DFT results

fluorinated monoclinic ZrO2(-111), with 18.0 F per nm², reaction Zr* + 4 F* + 3 CH3OH(g) → Zr vacancy + ZrF(OCH3)3(g) + 3 HF(g) at a top Zr atom (originally bonded to 6 F; already out on the surface, 6.4 Å from its lattice site), in a rebuilt form of the surface, 1.33 nm² cell / r²SCAN+rVV10 (remark: this method missed its lab check on which materials etch; the surface has many rebuilt forms, and lower ones may exist; the surface is metastable, as it has a lower form) / ΔE_overall per atom removed: 3.89 eV
AlF3/α-AlF3(01-12) with one AlF3 unit added, reaction Al* + 3 F* + 2 PEt3(g) → AlF3(PEt3)2(g) at the added Al atom (originally bonded to 5 F), 1.92 nm² cell / HSE06-D3(BJ)//r²SCAN+rVV10 (remark: not checked against measurements) / ΔE_overall per atom removed: 0.77 eV
solid PbF2 (Fm-3m), etch reaction PbF2(s) + HCOOH(g) → PbF(HCOO)(g) + HF(g) / rev-vdW-DF2//r²SCAN+rVV10 (remark: only r2SCAN+rVV10 has a lab check's verdict) / ΔE_overall per atom removed: 2.06 eV
LaCl3(10-10), reaction La* + 3 Cl* + 2 H(Me2amd)(g) → La vacancy + LaCl(Me2amd)2(g) + 2 HCl(g) (Me2amd = N,N'-dimethylacetamidinate) at a top La atom (originally bonded to 8 Cl), 1.96 nm² cell / HSE06-D3(BJ)//r²SCAN+rVV10 (remark: r2SCAN+rVV10 missed its lab check on which materials etch) / ΔE_overall per atom removed: 5.80 eV
solid SrF2 (Fm-3m), etch reaction SrF2(s) + 2 HCOOH(g) → Sr(HCOO)2(g) + 2 HF(g) / HSE06-D3(BJ)//r²SCAN+rVV10 (remark: only r2SCAN+rVV10 has a lab check's verdict) / ΔE_overall per atom removed: 3.74 eV
GaF3(01-12) with a single extra GaF3 formula unit, reaction Ga* + 3 F* + 3 C2H6(g) → Ga(C2H5)3(g) + 3 HF(g) at the added Ga atom (originally bonded to 6 F), 2.01 nm² cell / ωB97M-V//r²SCAN+rVV10 (remark: r2SCAN+rVV10 missed its lab check on which materials etch) / ΔE_overall per atom removed: 5.80 eV
ZnF2(110) with a single extra ZnF2 formula unit, reaction Zn* + 2 F* + 2 HCOOH(g) → Zn(HCOO)2(g) + 2 HF(g) at the added Zn atom (originally bonded to 5 F), 1.65 nm² cell / HSE06-D3(BJ)//r²SCAN+rVV10 (remark: r2SCAN+rVV10 missed its lab check on which materials etch) / ΔE_overall per atom removed: 1.65 eV
solid SnF4 (I4/mmm), etch reaction SnF4(s) + en(g) → SnF4(en)(g) (en = ethylenediamine) / RPBE//r²SCAN+rVV10 (remark: only r2SCAN+rVV10 has a lab check's verdict) / ΔE_overall per atom removed: -1.28 eV